{"formula": "Ba₂YCr₃O₈", "sg": "P4/mmm", "xc": "r²SCAN+U", "EFG tensor eigenvalue Vzz for Ba [×10²¹ V/m²]": 7.39, "asymmetry parameter η of the Ba EFG tensor": 0.00, "absolute value of the nuclear quadrupole coupling constant of barium [MHz]": 42.2, "maximum barium nuclear quadrupole resonance (NQR) frequency [MHz]": 21.1, "EFG tensor eigenvalue Vzz for Y [×10²¹ V/m²]": -0.73, "asymmetry parameter η of the Y EFG tensor": 0.00}
{"formula": "Ba2Cu2CoO2S2", "sg": "I4/mmm", "xc": "r²SCAN", "EFG tensor eigenvalue Vzz for O [×10²¹ V/m²]": 6.65, "asymmetry parameter η of the O EFG tensor": 0.69, "absolute value of the nuclear quadrupole coupling constant of oxygen [MHz]": 4.12, "maximum oxygen nuclear quadrupole resonance (NQR) frequency [MHz]": 1.15, "EFG tensor eigenvalue Vzz for S [×10²¹ V/m²]": 0.99, "asymmetry parameter η of the S EFG tensor": 0.98}
{"formula": "Sr₃SiCl₂", "sg": "Immm", "xc": "r²SCAN+rVV10", "EFG tensor eigenvalue Vzz for Si [×10²¹ V/m²]": -1.41, "asymmetry parameter η of the Si EFG tensor": 0.47, "EFG tensor eigenvalue Vzz for Cl [×10²¹ V/m²]": 1.22, "asymmetry parameter η of the Cl EFG tensor": 0.39, "absolute value of the nuclear quadrupole coupling constant of chlorine [MHz]": 2.41, "maximum chlorine nuclear quadrupole resonance (NQR) frequency [MHz]": 1.24}
{"formula": "Pd3CuSb", "sg": "P21/m", "xc": "r²SCAN", "EFG tensor eigenvalue Vzz for Cu [×10²¹ V/m²]": 2.10, "asymmetry parameter η of the Cu EFG tensor": 0.32, "absolute value of the nuclear quadrupole coupling constant of copper [MHz]": 11.2, "maximum copper nuclear quadrupole resonance (NQR) frequency [MHz]": 5.69, "EFG tensor eigenvalue Vzz for Sb [×10²¹ V/m²]": 11.2, "asymmetry parameter η of the Sb EFG tensor": 0.13}